La2NH3 in P42/mcm
functional: HSEsol
volume: 16.1 Å³/atom

Mg2NiO3 in P3112
functional: r²SCAN+U
formation energy: -2.45 eV/atom